DFT results

| crystal | space group | system | theory | calculated widest gap near the Fermi level [eV] | calculated gap between filled and empty levels [eV] |
|---|---|---|---|---|---|
| Ga2AlP3 | Pm | substitutional Sn on the Al site (Sn_{Al}) (site 1 of 2), 1/4 substitution | SCAN+rVV10 | 1.448 | 0.000 |